Computed values

Q: What does PBEsol give for tetragonal BiNbZr2 in P4/mmm, #123?
A: The lowest zone-center optical phonon frequency (negative if imaginary) is 117.8 cm-1.